Calculated properties

Formula  Space group  System  Method  Remark  Result
TaN (tantalum mononitride)  P-6m2  Cd in solid solution, chemical potentials bounded by the elemental phases or spontaneous vacancy formation, competing compounds not considered  optB86b-vdW on r2SCAN geometries  the same calculation in r2SCAN missed its lab check; a structure wasn't relaxed in its final electronic state; may not be converged with the cell's size; this route is in doubt  activation energy for N-vacancy-mediated diffusion at equilibrium under Ta-rich conditions, referenced to the most stable site 10.48 eV; equilibrium activation energy Q for diffusion via N vacancies in the N-rich limit, measured from its lowest-energy site 18.48 eV
InSb (F-43m) with Zn replacing 6.25% of the In atoms (9.0×10²⁰ cm⁻³)  -  neutral dopants in a periodic supercell, lattice constants fixed at the undoped r2SCAN+rVV10 values, without SOC  r²SCAN  not checked against measurements  E_F depth below E_V (undoped host in the RBA, same hole density p) 0.307 eV; DOS at the Fermi level in the rigid-band approximation (undoped host, same hole density) 4.8e+21 per eV per cm³
atomic Cl adsorbed on Si-terminated IrSi(011) (axes b < a < c) precovered with 4.4 PF3 per nm²  -  supercell area of 1.57 nm²  rev-vdW-DF2  -  net charge of the adsorbed species by Bader analysis -0.69 e; adsorbate-induced work function change 0.08 eV; ω_max of the adsorbate (harmonic) 319 cm^-1
amorphous phase of In-Ga-Zn-O with 4:1:1 cation stoichiometry  -  O atom (bonded to 2 In and 2 Zn at 1.96 to 2.24 Å), quenched structure 6, no defects  HSE06 on r2SCAN geometries  such values missed their lab check; a learned potential made the glass  nuclear quadrupole coupling constant C_Q of ¹⁷O -1.24 MHz
layered hexagonal GaN co-doped with 8.33 cat% Mg and 8.33 cat% Ti, held flat  -  pinned to the wurtzite polymorph's (0001) surface mesh, biaxial in-plane strain of -2%, cation disorder from a single Ga40Mg4Ti4N48 SQS  HSE06 on r2SCAN+rVV10 geometries  not checked against measurements  VBM relative to the wurtzite film's VBM (anion-aligned) 0.17 eV; CBM relative to the wurtzite film's CBM (anion-aligned) 0.49 eV
(110)-oriented silicon in which every top surface atom carries one F atom  -  etch step (*Si)(*SiF)2SiF + Cl2(g) → (*Si)(*SiF)SiClF + *SiClF (Cl2 breaking the Si-Si chain bond), cell area 1.25 nm²  HSE06-D3(BJ)//r2SCAN+rVV10  its k-points omit Γ, so the gap may be too wide  theoretical thin-slab energy gap before the reaction step, taking surface states into account 2.43 eV; slab HOMO energy vs. vacuum before the reaction step -7.38 eV; lowest unoccupied level of the slab relative to the vacuum level before reaction -4.95 eV; theoretical gap between the highest occupied and lowest unoccupied levels of the thin slab, surface states included, after the step and loss of any gaseous product 2.43 eV; highest occupied energy level of the slab relative to vacuum after the reaction step and removal of any gaseous product -7.31 eV; vacuum-aligned lowest unoccupied level of the product slab, free of gaseous products -4.87 eV
O vacancy near the interface of HfO2/SiO2 on Si(001) (model 2)  -  3.1 Å into the amorphous HfO2 from interface 3, the second SiO2/HfO2 interface, bonded to 3 hafnium atoms  HSE06  one site in one model; not converged with the cell's size; this method missed its lab check  (+1/0) charge transition level above the Si VBM 1.08 eV; distance of the (+1/0) trap level below E_C of Si 0.04 eV; ε(+1/0) − E_VBM, a-HfO2 4.05 eV; E_C − E_t (+1/0, a-HfO2) 1.50 eV; ε(+1/0) − E_VBM, a-SiO2 4.67 eV; E_C − E_t (+1/0, a-SiO2) 2.80 eV
α-quartz silicon dioxide  -  tin atom occupying a silicon lattice site complexed with a fluorine atom occupying an oxygen lattice site, overall spin moment 1 μB when the defect charge is 0, 0 μB when it is -1, metastable arrangement when it is -1  DD-r2SCAN  it has rearranged away from the named sites; such values missed their lab check  Franck–Condon shift d_FC in charge state 0, from the geometry of charge state -1 1.34 eV; Huang–Rhys factor for lattice relaxation after the charge-state change -1 → 0, evaluated in charge state 0 58; effective phonon frequency ħΩ for charge state 0 in the 0/-1 configuration coordinate diagram 18 meV; Franck–Condon shift d_FC in charge state -1, from the geometry of charge state 0 1.46 eV; Huang–Rhys factor for lattice relaxation after the charge-state change 0 → -1, evaluated in charge state -1 55; effective phonon frequency ħΩ for charge state -1 in the 0/-1 configuration coordinate diagram 22 meV
clean (10-10)-oriented AlN surface  -  Zn atom (in C2H5Zn; bonded to C, and to N of the surface) of the adsorbed product of the step ZnEt2 → ZnEt* + Et*, coverage 1.08 × 10¹⁴ cm⁻²  PBEsol ΔSCF on r2SCAN+rVV10 geometries  not checked against measurements; the product may have lower forms  Zn 2p3/2 core-level shift vs. Zn bonded to 2 C in gas-phase diethylzinc -0.93 eV
first intermediate in the aqueous cleavage of the Si-N bond of Si(NH2)(OH)2-NH2 (a cluster model of silicon nitride) by HO2⁻ (keeping its O-O bond)  -  3 further explicit waters, etchant at 1 mol/L, associative path; at this point: adduct  ωB97M-V/SMD//B3LYP-D4  -  Si–N(leaving group) Wiberg bond index 0.71; IAO-derived charge of the silicon center 1.78 e; IAO charge on the leaving N -1.00 e
clean NiSi(010) surface (indexed in Pnma with b as the shortest axis)  -  C atom (bonded to H, N and C, and to Si of the surface) of intact adsorbed pyrrole, coverage 0.89 × 10¹⁴ cm⁻²  RPBE ΔSCF on r2SCAN+rVV10 geometries  not checked against measurements; the thin slab distorts; the surface is metastable, as it has a lower form  core-level C 1s binding-energy shift (relative to C bonded to H, N and C in gaseous pyrrole, after adding the adsorbate-free surface's work function) -0.72 eV
CN adsorbed on Al-terminated D023-ZrAl3(110)  -  -  rev-vdW-DF2  -  net charge of the adsorbed species by Bader analysis -1.14 e; work function change upon adsorption at one adsorbate per 1.47 nm² 0.18 eV; ω_max of the adsorbate (harmonic) 1946 cm^-1
hydrogen-passivated (2×1) reconstruction of the germanium (001) surface, outside the reaction site  -  reaction AsCl3(g) → AsCl2* + Cl* (dissociative adsorption) at the two atoms of one dimer (bare Ge and bare Ge), 2.56 nm² supercell  r2SCAN+rVV10  -  zero-point energy correction to the activation energy from the adsorbed state -0.01 eV; zero-point energy correction to the transition-state energy relative to the separated reactants 0.00 eV; change in the pre-reaction adsorption energy on including ZPE 0.01 eV; ZPE correction to the reaction energy, separated reactants → product 0.03 eV
S substitution for Si at the Si-terminated NiSi2(111) ∥ N-terminated TiN(111) CSL interface  -  1 solute per 0.88 nm², 7:12 surface unit cell match, twist angle 10.9°, TiN strain -2.8% and -2.8%  PBEsol  not checked against measurements; an idealized interface, with no sites tried inside the TiN  impurity segregation energy at the most favourable site with respect to a substitutional lattice site in bulk NiSi2 (negative = exothermic) -1.10 eV
reaction of OH⁻ with the SiGe oxide model cluster Ge(OH)3-OSiH3 in water that breaks the Ge–O bond  -  explicit solvation by 6 further H2O, 1 mol dm⁻³ etchant, by an associative mechanism  ωB97M-V/SMD//B3LYP-D4  this method missed its lab check  ΔG‡ component at 25 °C from the electronic energy in vacuum 31.9 kJ mol⁻¹; continuum solvation term of the activation Gibbs energy ΔG‡ at 25 °C 6.7 kJ mol⁻¹; zero-point correction to the Gibbs free energy barrier at 25 °C -4.0 kJ mol⁻¹; thermal enthalpy contribution to ΔG‡ at 25 °C -0.4 kJ mol⁻¹; entropy correction (-TΔS) to the Gibbs activation energy at 25 °C -1.4 kJ mol⁻¹
T-phase (P4mm) PbZr0.5Ti0.5O3 (001) layer between two grounded Rh (001) contacts  -  17 cation planes thick, ending in (Zr,Ti)O2, ordered alloy, fcc Rh strained to fit the film, abrupt single-domain model, planes counted from the interface that the polarization points away from  r2SCAN+rVV10  not checked against measurements; the electrode is strained by up to 6.0%  average Bader charge of the cations in cation plane 1 2.37 e; average Bader charge of the cations in cation plane 2 1.41 e; average Bader charge of the cations in cation plane 3 2.46 e; average Bader charge of the cations in cation plane 4 1.40 e; average Bader charge of the cations in cation plane 5 2.46 e; average Bader charge of the cations in cation plane 6 1.40 e
CH2C(O)CCHC* → CHC(O)CCHC* + H* on Ir(100)  -  -  rev-vdW-DF2  -  C-H bond length in the transition state (breaking bond) 1.45 angstrom; abs(ν_imag) at the TS, rigid slab 637 cm^-1; net atomic Bader charges summed over the adsorbate in the transition state -0.67 e; ZPE(TS) − ZPE(reactant state) -0.14 eV
amorphous ternary oxide containing indium and gallium in a mole ratio of 3 to 1  -  In atom (neighbours O at 2.07, 2.09, 2.11, 2.13 and 2.36 Å; nearest metal In at 3.26 Å; 1.96 Å from the defect) at an O vacancy with one H 3.2 Å away (charge 0; as H on metal; the missing O was bonded to 4 In; the metals nearest to the vacant site are In at 1.9 Å, In at 2.0 Å, In at 2.4 Å, In at 3.8 Å and In at 3.8 Å)  HSE06 on r2SCAN geometries  not checked against measurements; a learned potential made the glass; it may ionize in a larger cell; this method's Ga and In couplings were 30 to 70% too small in two measured radicals; the isotropic part lacks core polarization; this form is never the stable one in HSE06  ¹¹⁵In isotropic hyperfine coupling constant 487 MHz; ¹¹⁵In A-tensor principal value (smallest by absolute value) 466 MHz; principal hyperfine parameter A_ii of ¹¹⁵In (second largest in magnitude) 470 MHz; largest-magnitude eigenvalue of the In-115 hyperfine matrix 526 MHz
hexagonal lanthanum(III) oxide  P-3m1  oxygen vacancy complexed with a germanium atom occupying a lanthanum lattice site, charge 0, spin 1/2, on the O site with 4 La at a mean 2.39 Å, about Cs symmetry, nucleus: Ge with 2 O at 1.91 Å, part of the defect and with the most spin  DD-PBE0 on HSE06 geometries  this charge is never the stable one; the isotropic part lacks core polarization  isotropic component of the germanium-73 hyperfine tensor 0.64 MHz; anisotropic ⁷³Ge hyperfine coupling constant b (A∥ = a + 2b) -24.3 MHz
the reaction NiCp(NO)* + H* → Ni(NO)* + CpH* on Al/Ni-terminated NiAl(110) precovered with 10.7 H per nm²  -  0.94 nm² cell  harmonic transition-state theory on rev-vdW-DF2  this method missed its lab check on clean surfaces' barriers; the layer rearranges into a higher form than its reference, and a lower one may exist; the path's real top is probably higher; the barrier may be too low, as DFT didn't follow the whole path; a lower path may have been missed; only an estimate, as no saddle converged; may be too fast, as any rise to the separated fragments isn't counted  log10 of the forward rate coefficient in s⁻¹ per surface site at 200 °C, for unit coverages of the reactants -8.0; log10 of the forward rate coefficient in s⁻¹ per surface site at 300 °C, for unit coverages of the reactants -3.9; log10 of the forward rate coefficient in s⁻¹ per surface site at 400 °C, for unit coverages of the reactants -1.0
the reaction Al(CH3)2Cl* + CuI* → Al(CH3)2ClI* + Cu* on Al/Cu-terminated η2-CuAl(001) (axes b < c < a)  -  -  RPBE//rev-vdW-DF2  this method puts whole depositions too far uphill  ΔE_r (each adsorbed species calculated separately) 0.56 eV
amorphous Ga-Zn oxide (Ga:Zn = 5:1)  -  60 Ga atoms, defect-free, quenched sample 3  r²SCAN  such values missed their lab check; a learned potential made the glass  avg. ⁷¹Ga QCC magnitude (C_Q, all sites) 17.8 MHz; magnitude of the ⁷¹Ga quadrupole coupling constant C_Q averaged over the 38 atoms with 4 O nearest neighbors 18.5 MHz; magnitude of the ⁷¹Ga quadrupole coupling constant C_Q averaged over the 20 atoms with 5 O nearest neighbors 17.0 MHz
orthorhombic Hf0.5Zr0.5O2 between TiN(111) electrodes with 5.6 more O per nm²  -  Ti atom (bonded to 4 N at 2.05 to 2.13 Å and 2 O at 2.14 to 2.21 Å; bonded to the added N; in the electrode's outer plane that the polarization points towards) at N on O's site (1.5 Å outside the electrode's outer plane that the polarization points towards) in a stack  r2SCAN ΔSCF  atoms' shifts narrowly missed their lab check; one small model of the interface; the oxide has a head-to-head domain wall  Ti 2p core-level shift relative to the same atom in the defect-free structure -0.02 eV
amorphous In-Ga oxide (In:Ga = 1:1)  -  Ga atom (bonded to 4 O; 3.19 Å from the defect) at interstitial H (charge -1; as a hydroxyl; nearest metals Ga at 2.6 Å, In at 2.6 Å, In at 2.6 Å, Ga at 3.1 Å and In at 3.2 Å)  r²SCAN  such values missed their lab check; a learned potential made the glass; it may ionize in a larger cell; metals trap two of the electrons, and in HSE06 such forms are almost never as stable as charge +1; includes a lasting rearrangement of the glass  nuclear quadrupole coupling constant C_Q of ⁷¹Ga -20.5 MHz; EFG asymmetry parameter η 0.55